Formula & Space group & Case & Method & net spin moment [μB/atom] \\
\hline
monoclinic TlMoOCl4 & C2, monoclinic & +1% strain applied along the [001] axis & rev-vdW-DF2 & 0.1 \\
Fe2Co2Pd3 & R3m & +1.6% biaxial strain in the (0001) plane & PBEsol & 1.4 \\